Simulation summary

We ran DFT (PBE) on Ca2Pd9B6 [P6/mmm] and found that its net magnetic moment is 0.00 μB per atom. When GaNiTb [P-62m, hexagonal] is calculated with DFT (PBE), the bulk modulus is 94 GPa. We ran r2SCAN+rVV10 on Fe2BiAcO6 [Pmc21, orthorhombic] and found that its net magnetic moment is 0.00 μB per atom. We ran DFT (r2SCAN) on ZnBe3Zr2 [P63/mmc, hexagonal] and found that its shear modulus is 83 GPa and its Young's modulus is 200 GPa.